Calculated properties

1. ZrTiO4 (space group C2/m), F substituting for O (site 1 of 4), 1 in 24: PBE+U (remark: doubtful) M_tot per cell 0.009 Bohr magnetons, largest local spin magnetic moment μ_spin 0.004 Bohr magnetons
2. Pd2LaSb2 (space group P4/nmm), (100) face, 7.0 Å thick film: GGA-PBEsol work function Φ 4.15 eV
3. NiCu3 (space group Pm-3m): MEAM (force field) bulk elastic modulus 154 GPa
4. Ti4O5 (space group I4/m), (100) face, 6.6 Å thick film: DFT-LDA theoretical band gap 0.00 eV